formula & space group & case & method & remark & isotropic hyperfine parameter a for ²⁷Al [MHz] & b(²⁷Al) = (A∥ − A_iso)/2 [MHz] \\
\hline
α-aluminium oxide & R-3c, #167 & aluminum monovacancy (V_Al), charge +3, spin 2, about C1 symmetry, nucleus: Al with 6 O at 1.82 to 1.94 Å, 1.9 Å from the atom with the most spin & PBEsol on HSE06 geometries & a lower, rearranged state exists; the state is in doubt; the ground state is unsure; the isotropic part lacks core polarization & -7.44 & -0.28 \\
aluminium nitride (AlN) & - & hydrogen–hydrogen defect pair (H_i–H_i), charge -1, spin 1/2, about C3v symmetry, nucleus: Al with 4 N at 1.88 to 1.89 Å, 3.83 Å from the atom with the most spin, mean of 3 alike & r2SCAN on HSE06 geometries & this charge is never the stable one; the isotropic part lacks core polarization & 3.06 & 0.56 \\